{"formula": "Al3Sc", "sg": "Pm-3m", "case": "free-standing 0.61 nm thick (100) film, 3 atomic layers, both faces Al-terminated, with 6 O atoms/nm² adsorbed in an ordered layer on the top face, 300 K, current along [011]", "xc": "r2SCAN", "remark": "not checked against measurements", "conductance per unit width in the ballistic limit [G₀/nm]": 3.85, "Sharvin conductance per unit cross section GSh/A [×10¹⁵ S/m²]": 0.486, "ballistic conductance per unit area normalised by its bulk value": 0.851, "conductivity relative to bulk at the same constant relaxation time": 0.723, "G_bal/G_bal,clean along the same crystal direction": 0.708}